First-principles data

clean m-ZrO2(-111), I atom (in I3Ti; bonded to Ti) of reacted TiI4 (split into I3Ti (on O and Zr) and I (on Zr)), coverage 0.75 per nm² by r2SCAN ΔSCF on r2SCAN+rVV10 geometries (remark: not checked against measurements; other products may be lower) → core-level I 3d5/2 binding-energy shift (relative to I bonded to Ti in gaseous titanium tetraiodide) -2.24 eV, initial-state part of the I 3d5/2 shift (relative to I bonded to Ti in gaseous titanium tetraiodide) -1.26 eV, final-state (screening) part of the I 3d5/2 shift (relative to I bonded to Ti in gaseous titanium tetraiodide) -0.98 eV
clean Rh(111) surface, I atom (in I3Ti; bonded to Ti, and to Rh of the surface) of reacted TiI4 (split into I3Ti (on Rh) and I (on Rh)), coverage 1.01 per nm² by r2SCAN ΔSCF on r2SCAN+rVV10 geometries (remark: not checked against measurements; other products may be lower) → core-level I 3d5/2 binding-energy shift (relative to I bonded to Ti in gaseous titanium tetraiodide, after adding the adsorbate-free surface's work function) -1.52 eV, initial-state part of the I 3d5/2 shift (relative to I bonded to Ti in gaseous titanium tetraiodide, after adding the adsorbate-free surface's work function) 0.59 eV, final-state (screening) part of the I 3d5/2 shift (relative to I bonded to Ti in gaseous titanium tetraiodide, after adding the adsorbate-free surface's work function) -2.11 eV
Si(100)(2×1) with 0.5 ML NH2 and 0.5 ML H paired on each dimer, with NH2 confined to one side of the row, I atom (bonded to Si; accepting an H bond from N) of intact adsorbed SiH2I2, coverage 0.85 per nm² by PBEsol ΔSCF on r2SCAN+rVV10 geometries (remark: not checked against measurements; at best metastable, as a reacted form is lower) → I 3d5/2 binding energy shift relative to I bonded to Si in gas-phase SiH2I2 -3.57 eV
p(2×2)-O/Ir(111) (0.25 ML, fcc hollow), I atom (bonded to Ti) of intact adsorbed TiI4, coverage 0.98 per nm² by PBEsol ΔSCF on r2SCAN+rVV10 geometries (remark: not checked against measurements; at best metastable, as a reacted form is lower; a bond of the surface opens) → core-level I 3d5/2 binding-energy shift (relative to I bonded to Ti in gaseous titanium tetraiodide, after adding the adsorbate-free surface's work function) -1.94 eV